OFR2 gives Al6 Ni1 (R-3) a near-Fermi-level density of states (DOS, window half-width ≈ 0.4 eV) of 0.369 states/eV per atom.
HSE06 gives the (100) surface of MgCdZn3Te5 (Imm2) (8.8 Å film) a valence band maximum below the vacuum level of 5.82 eV.